Calculations on Ir3RhAl12 [Imm2] with SOGGA11 yield a formation energy per atom of -0.8 eV per atom.
With MEAM (force field), we obtain for Ni2MnFe [C2, No. 5] a G_VRH of 62.42 GPa, a Young's modulus (Voigt–Reuss–Hill average) of 166.5 GPa, a highest zone-center phonon frequency of the computed cell of 282.3 1/cm, a NiFe–NiMn mixing energy (P2/m endmembers as reference) of -8.556 meV per atom, a ν_H of 0.334 and a polycrystalline longitudinal elastic wave velocity v_l of 5.530 km s⁻¹.
With PBEsol, we obtain for SrLa5Au6 [C2/m, No. 12] an electronic density of states near the Fermi level (within about 0.4 eV) of 0.837 states/eV per atom.
Calculations on a sheet of MnTa2S6 [C2/m, No. 12] (thickness 1 layer) with SOGGA yield an electronic density of states near the Fermi level (within about 0.2 eV) of 0.327 states/eV per atom, a DOS spin polarization near E_F of -58.81 % and a largest atomic spin magnetic moment of 1.582 μB.
With r2SCAN, we obtain for the (110) face of TaWCr2 [Fm-3m, No. 225] (slab thickness = 6.4 Å) an electronic density of states near the Fermi level (within about 0.2 eV) of 1.252 states/eV per atom.
With PBEsol, we obtain for Br substituting for S (site 2 of 3) in BeZn5S3Se3 [Cm] (1 in 9) (remark: doubtful: it relaxed to a cell whose proportions differ from the given one's by over 8%) a substitutional energy of 1.9 eV.
Calculations on Au2InSn [Pmmn, No. 59] with PBEsol yield a mean atomic volume of 22 A^3/atom.
Calculations on a neutral H interstitial in Hf2Ge [P-62m] (27-atom cell, Ge-rich) with r2SCAN yield an E_f of -0.6 eV.